| Formula | System | Method | Remark | Result |
|---|---|---|---|---|
| substitutional N on the O site in amorphous Ga-Zn-O (Ga:Zn = 1:2) | O site originally coordinated by Ga (1.87 Å) and three Zn (1.99, 2.20, 2.21 Å), E_F at the CBM, referenced to ½N₂ and ½O₂ | HSE | a learned potential made the glass; not checked against measurements, and a related check on crystals missed; one site in one model | E_form, charge state +1 6.03 eV; E_form, charge state -1 3.13 eV |
| CoH(PF₃) adsorbed on the Si-terminated CoSi₂(111) surface | - | rev-vdW-DF2 | this method missed its lab check | formation energy referenced to solid Co and gas-phase HF, PH₃ and H₂ -3.56 eV |
| N₂ interstitial in amorphous Ga-Zn oxide with a cation ratio of Ga:Zn = 2:1 | at the edge of a void, where it stays intact as N₂ at net charge 0, neither N attached to a metal, electron chemical potential at the CBM, N₂ gas reservoir | HSE | a learned potential made the glass; not checked against measurements; without dispersion; one site in one model | E_form, charge state 0 0.54 eV |
| an O vacancy near the interface of amorphous HfO2 on amorphous InGaZn4O7 | 0.9 Å into the amorphous InGaZn4O7 from interface 2, at a site bonded to 1 Hf + 1 In + 2 Zn, Fermi level at the VBM of amorphous InGaZn4O7, against O2 molecules | HSE | one site in one model; not checked against measurements | E_form(q = +1) 1.85 eV; E_form(q = 0) 3.56 eV |